Within PBEsol+DMFT, Ga2 Ge1 La1 Pd1 in Imm2 is found to have a maximum long-time d-shell magnetic moment in the paramagnetic phase of 0.000 μB, a largest unscreened (instantaneous) d-shell local moment of 0.737 μB and a m*/m_band of 1.006.